First-principles data

When Zn4SrGe3 (P4/mmm) is calculated with HSE06, the lowest optical phonon frequency at Γ (imaginary shown as negative) is -31.41 1/cm.
We ran PBEsol+SOC on Al2NiIr2MnHf2 (P-4m2) and found that its DOS within ~0.2 eV of E_F is 0.508 states/eV per atom.
We ran GW (G0W0 from r2SCAN) on carbon disulfide (CS2) (P4_2/mnm) (pressurized to 2 GPa) and found that its calculated energy gap is 4.76 eV.
We ran r2SCAN+rVV10 on Pt2SnNbS8 (P2/m) and found that its mean distance d_avg of the 6 nearest atoms from the Nb site is 2.482 Å.
When AlIn3YN5 (R3m) is calculated with HSE06, the effective mass of electrons is 0.16 mₑ.
We ran r2SCAN on Sn6CuAu3Ni2 (P-31m) and found that its formation enthalpy is -0.17 eV/atom.
We ran r2SCAN on Ga5NiMg (P4/mmm) and found that its formation enthalpy is -0.16 eV/atom.
We ran MACE-MPA-0 (machine-learned potential) on W2ZrNbC4 (P-1) and found that its volume per atom is 11.2 Å³/atom.